Simulation summary

At the PBE+D4 level, zinc-blende GaSb (F-43m) ((110) in-plane biaxial strain of +1.6%) shows a volume per atom of 29.6 A^3/atom.